DFT results

MnAg3S4 (space group I-42m) / DFT (LDA) (remark: doubtful: it includes the strain energy of another functional's geometry) / ΔEf: -0.2 eV atom⁻¹
BaRuAsO6 (space group P312) / GAM (remark: not the ground state) / ΔEf: -1.4 eV atom⁻¹